Simulation summary

Q: What does HSE06 hybrid DFT give for TiVRh (No. 13) (-1.5% equibiaxial strain in (001))?
A: The atomic volume is 14 Å³/atom.

Q: What does AM05 give for Ta₃WB₃ (No. 160)?
A: The DOS near E_F (about ±0.2 eV) is 0.428 states/eV per atom.